Calculated properties

| Formula | Symmetry | Case | Functional | Remark | Result |
|---|---|---|---|---|---|
| Fe4CoSi | P4/mmm | - | r2SCAN+DMFT at 600 K with a fixed double counting, paramagnetic, with an assumed rate for phonons | - | electrical resistivity at 600 K from dynamical mean-field theory 139 uOhm cm; thermopower S (DMFT, PM phase, 600 K) 7 μV/K |
| Heusler Co2SiV | - | - | r2SCAN+DMFT at 600 K with a fixed double counting, paramagnetic, with an assumed rate for phonons | with mostly assumed scattering | electrical resistivity at 600 K from dynamical mean-field theory 88 uOhm cm |
| Co9Hf2Th | R-3m | - | r2SCAN+DMFT at 600 K with a fixed double counting, paramagnetic, with an assumed rate for phonons | with mostly assumed scattering | electrical resistivity at 600 K from dynamical mean-field theory 79 uOhm cm |
| GaNi6Si | P4/mmm | - | r2SCAN+DMFT at 600 K with a fixed double counting, paramagnetic, with an assumed rate for phonons | with mostly assumed scattering | electrical resistivity at 600 K from dynamical mean-field theory 54 uOhm cm |
| full-Heusler Co2MnSi | - | double counting: fixed, bands: r2scan, kelvin: 600 | r2SCAN+DMFT at 600 K with a fixed double counting, paramagnetic, with an assumed rate for phonons | - | electrical resistivity at 600 K from dynamical mean-field theory 170 uOhm cm; thermoelectric power calculated within DMFT at 600 K -25.2 μV/K |
| LuMn2 | Cmcm | - | r2SCAN+DMFT at 600 K with a fixed double counting, paramagnetic, with an assumed rate for phonons | - | electrical resistivity at 600 K from dynamical mean-field theory 151 uOhm cm; thermopower S (DMFT, PM phase, 600 K) 8 μV/K |
| Hf2NbMn3 | P63/mmc | double counting: fixed, bands: r2scan, kelvin: 600 | r2SCAN+DMFT at 600 K with a fixed double counting, paramagnetic, with an assumed rate for phonons | - | electrical resistivity at 600 K from dynamical mean-field theory 94 uOhm cm |
| Tc7Ni9 | I4/mmm | - | r2SCAN+DMFT at 600 K with a fixed double counting, paramagnetic, with an assumed rate for phonons | with mostly assumed scattering | electrical resistivity at 600 K from dynamical mean-field theory 28 uOhm cm; thermoelectric power calculated within DMFT at 600 K -6.6 μV/K |